First-principles data

Co2CuAl3 [P4/mmm, tetragonal]
functional: BEEF-vdW
calculated band gap: 0.00 eV